DFT results

* NH2-terminated α-cristobalite SiO2(101) (4.9 NH2/nm²), Hf atom (in Cl3Hf; bonded to 3 Cl, and to 3 N of the surface) of the adsorbed product of the step N-H* + HfCl4 → N-HfCl3* + HCl, coverage = 0.61/nm2: PBEsol ΔSCF on r2SCAN+rVV10 geometries (remark: its lab check passed, but had no case like this; one of several forms of this termination; the surface is metastable, as it has a lower form; its calibration, in a metal, may not carry over; the product may have lower forms; less sure for a transition metal in a compound) core-level Hf 4f7/2 binding energy (from the vacuum level of the adsorbate-free surface, calibrated to one measured line) 20.64 eV
* c-HfO2 (110) slab in vacuum (Fm-3m, 3 cation layers), no adsorbates, symmetry imposed: LDA on r2SCAN+rVV10 geometries (remark: not checked against measurements; keeps its phase only while its symmetry is held) surface energy (mean of both faces) 2.08 J/m², energy relative to the bulk monoclinic (P21/c) phase 1719.7 meV per cation, magnitude of the difference between its faces' vacuum levels 0.00 eV
* InGaZnO4 in P2/m, Ga on Zn's site next to a vacancy of In, with its cations ordered, in its lowest form at each charge: DD-r2SCAN (remark: not checked against measurements) lowest principal value of the elastic dipole (positive if it expands the crystal) (charge -2, Fermi level at the valence band top) -4.1 eV, middle principal value of the elastic dipole (positive if it expands the crystal) (charge -2, Fermi level at the valence band top) -0.7 eV, highest principal value of the elastic dipole (positive if it expands the crystal) (charge -2, Fermi level at the valence band top) 0.1 eV
* cubic BAs in F-43m, interstitial N, with the pure elements as reservoirs: rev-vdW-DF2 with HSE06 band edges (remark: a lower state may be missing; not checked against measurements) formation energy with Fermi level in mid gap 3.36 eV, most stable charge with Fermi level in mid gap 0.00 e
* the gas-phase ligand exchange Si(OCH3)4 + AlH3 → SiH(OCH3)3 + AlH2(CH3O): ωB97X-D3(BJ) activation entropy at 298 K and 1 bar (from separated reactants, singlet path) -158.9 J/(mol K), zero-point contribution to the activation enthalpy (from separated reactants, singlet path) 14.3 kJ/mol
* fluorine interstitial defect in amorphous In-Ga-Zn oxide of metal composition In:Ga:Zn = 10:1:1, site where it relaxes to a fluoride ion in charge state -1, F coordinated to two In atoms at 2.03 and 2.08 Å, E_F at the CBM, relative to ½F2: HSE (remark: a learned potential made the glass; not checked against measurements; one site in one model) formation energy (charge -1) -2.74 eV
* polar o-ZrO2 with 6.25% of the cations replaced by Ce, film orientation (001), biaxial strain +2%, alloy model: one Zr30Ce2O64 SQS, domain state: single, tensor axes: 1 = long axis, 3 = P direction from the fluorite reference: DFT-LDA (remark: not checked against measurements) piezoelectric constant e33 -2.43 C/m², piezoelectric constant e31 -2.15 C/m², piezoelectric constant e32 -1.94 C/m², piezoelectric constant e15 -0.38 C/m², piezoelectric constant e24 0.63 C/m²
* polar dissociation of an isolated Mo(PF3)2 molecule to Mo(PF3)⁺ and PF3⁻ by electron impact: PBE0-D3(BJ)//ωB97X-D3(BJ) (remark: not checked against measurements; a ground state's spin is unsure) thermochemical threshold energy at 0 K 7.99 eV
* gas-phase reaction ZnCl(O2CH) → ZnHCl + CO2: transition-state theory on PBE0-D3(BJ) (remark: not checked against measurements) log10 of the high-pressure rate constant in s⁻¹ (200 °C) -2.1, log10 of the high-pressure rate constant in s⁻¹ (300 °C) 0.7, log10 of the high-pressure rate constant in s⁻¹ (400 °C) 2.6
* polar orthorhombic (Pca21) ZrO2 with Gd on 6.25% of the cation sites, Ti on 3.12% of the cation sites and compensating vacancies on 1.56% of the O sites, stress-free, one quasi-random Zr29Gd2TiO63 cell, uniform polarization reversal with oxygen crossing the cation planes, through Pbcm: r2SCAN+rVV10 mean travel of the anions relative to the cations 0.723 Å, effective charge of an anion over its travel -2.02 e
* pristine tantalum (110) substrate, surface Ta atom (bonded to H and 10 Ta; level with the adsorbate-free surface's top heavy atom; one of 2 alike) beside reacted H2O (split into OH (on Ta) and H (on Ta)), coverage = 0.81/nm2: r2SCAN+rVV10 (remark: other products may be lower) bond length Ta-H 2.04 Å, shortest bond length Ta-Ta 2.78 Å, longest bond length Ta-Ta 3.33 Å
* AlN, Si-on-N substitution, total spin moment of 3 μB in the +2 charge state and 2 μB in the +1 charge state: DD-r2SCAN (remark: the spin is unsure; such values missed their lab check) vertical emission energy if radiative (electron capture at charge +2) 3.72 eV, vertical photoionization energy (electron release from charge +1) 5.26 eV, vertical emission energy if radiative (hole capture at charge +1) 1.39 eV, vertical photoionization energy (hole release from charge +2) 2.92 eV
* reaction Ni(acac)2* → Ni(acac)* + acac* on Si-terminated NiSi2(111), acac: acetylacetonate: harmonic transition-state theory on RPBE//rev-vdW-DF2 (remark: no saddle, and the path may rise further) log10 of the backward rate constant in s⁻¹ (300 °C, per site at unit coverages) -7.4, log10 of the reaction probability per collision from the gas (300 °C) -13.8
* amorphous 3:1:2 indium-gallium-zinc oxide, O atom (bonded to 2 In and 1 Ga; 2.95 Å from the defect) at an O vacancy (charge +2; the missing O was bonded to 4 In; nearest metals In at 2.0 Å, In at 2.3 Å, In at 2.4 Å, In at 2.4 Å and Ga at 3.3 Å): r²SCAN (remark: not checked against measurements; a learned potential made the glass; includes a lasting rearrangement of the glass; without the cell's charged background, about 0.2 eV higher per unit of positive charge; with the core hole its sign may differ) initial-state O 1s binding-energy shift (relative to its element's mean in the defect-free film) -0.01 eV, initial-state O 1s binding-energy shift (relative to the same atom without the defect) 0.35 eV
* (NH2 + H)/Si(100)-(2×1) (one pair per dimer, all NH2 on one side of the row), surface Si atom (bonded to N and 2 Si, and to F of the adsorbate; 1.6 Å below the adsorbate-free surface's top heavy atom) beside reacted F2 (split into 2 × F (on Si)), coverage = 0.85/nm2: r2SCAN ΔSCF on r2SCAN+rVV10 geometries (remark: other products may be lower) core-level Si 2p3/2 binding energy (from the vacuum level of the adsorbate-free surface, calibrated to one measured line) 104.88 eV, core-level Si 2p3/2 binding-energy shift (relative to the substrate's own line) 1.64 eV, initial-state part of the Si 2p3/2 shift (relative to the substrate's own line) 0.84 eV, final-state (screening) part of the Si 2p3/2 shift (relative to the substrate's own line) 0.80 eV
* gas-phase negative ion formation via e⁻ + CH2(SiH3)2 → SiH3CH2SiH2⁻ + H, parent molecule: 1,3-disilapropane: ωB97M-V//ωB97X-D3(BJ) (remark: not checked against measurements) thermochemical threshold energy at 0 K 2.42 eV